Computed values

r2SCAN meta-GGA run on cadmium(II) oxide (100) surface in I4/m, tetragonal, 9.0 Å film finished: surface energy σ = 0.42 J m-2 [measured: CdO (Fm-3m): mean surface energy = 0.5 J/m² (rough surface enthalpy from heat of dissolution of powder, heat of solution calorimetry)]
DFT (PBEsol) run on SrRh2Al2 (100) surface in P4/nmm, tetragonal, 8.6 Å film finished: surface energy σ = 1.41 J m-2
r2SCAN meta-GGA run on MgIrO4 in P21/c, monoclinic finished: a-axis length = 5.567 angstrom, b-axis length = 4.647 angstrom, c = 5.408 angstrom, ρ_calc = 7.193 g/cm³, mean nearest-neighbour distance = 1.924 angstrom, lattice angle β of the conventional cell = 112.2 °
TM run on hexagonal zirconium monophosphide, point defect B_{P} (site 1 of 2), 1 in 16 (remark: doubtful: it includes the strain energy of another functional's geometry) finished: energy of substitution = 1.66 eV